First-principles data

We ran B3LYP on Zn2HfO4 [P4122] and found that its static relative permittivity is 16.3. When Ba3MgTa2O9 (barium magnesium tantalate) [P-3m1] is calculated with r2SCANh, the static relative permittivity is 26.9. Experiment gives it a static permittivity of 24 (ceramic, sintered at 1640 C). When Cs2Te3 [Cmc21] is calculated with r2SCAN+rVV10, the static relative permittivity is 10.4. When LiSbO3 (lithium antimonate) [Pnna] is calculated with HSE06, the static relative permittivity is 12.9. We ran r2SCANh on Sn3Ba2O8 [C2/m] and found that its static relative permittivity is 9.6. We ran HSEsol on chalcopyrite MgSiAs2 [I-42d] and found that its static relative permittivity is 10.6. When HfCaBr6 [R-3] is calculated with PBE0, the static relative permittivity is 9.6. We ran r²SCAN on beta-lithium gallate and found that its static relative permittivity is 6.6. When LiGaO2 (Pna21) is measured, the static permittivity is 8.5 (for longitudinal-wave transducer element). We ran r2SCAN+U, with HSE06's ε∞ on Mn2BaO4 [P21/m] and found that its static relative permittivity is 18.8. When La2SeS2 [P-3m1] is calculated with r²SCAN, the static relative permittivity is 16.8. When SiSe (silicon monoselenide) [Pnma] is calculated with r2SCAN+D4, the static relative permittivity is 21.3. When ZnBa2O3 [C2/c] is calculated with r2SCANh, the static relative permittivity is 18.2. We ran r2SCANh on GaZnPS [R3m] and found that its static relative permittivity is 9.7. When spinel zinc manganite is calculated with r2SCAN+U, with HSE06's ε∞, the static relative permittivity is 10.7. We ran r2SCANh on ordered Mg0.25Cd0.25Zn0.5S [Pc] and found that its static relative permittivity is 7.8. When Ga2SrSb2O7 [R32] is calculated with HSE06, the static relative permittivity is 12.4. We ran r2SCAN+U, with HSE06's ε∞ on Mo2CuO7 [P2/c] and found that its static relative permittivity is 10.4. We ran HSEsol on ordered Mg0.75Hg0.25Te [P-43m] and found that its static relative permittivity is 9.3. When GdTlK2I6 [R3] is calculated with r2SCAN+rVV10, with HSE06's ε∞, the static relative permittivity is 6.9. When alpha-zinc metaphosphate [C2/c] is calculated with r2SCANh, the static relative permittivity is 6.6. We ran HSE06 on orthorhombic Y2TiO5 [Pnma] and found that its static relative permittivity is 14.4. We ran HSE06 on Al2BaSb2O7 [R32] and found that its static relative permittivity is 8.2. We ran r²SCAN on MgHfO3 (magnesium hafnate) [R-3] and found that its static relative permittivity is 13.9. When MgBa3Sb2O9 [P63/mmc] is calculated with r2SCANh, the static relative permittivity is 16.6. Experimentally, it has a static permittivity of 21.5 (ceramic, at 5.1 GHz).